Calculated properties

compound; system; functional; remark; E_seg relative to the most stable site in bulk Cu (negative if bound) [eV]
interstitial F at the asymmetric 52.2° grain boundary (3 -4 0)/(2 -11 10) (Σ75) in fcc Cu; site ranked 2 of 62 from the most stable by a learned potential, 1.04 solute atoms per nm²; r²SCAN; "not checked against measurements; the solute changed the boundary's structure"; -1.12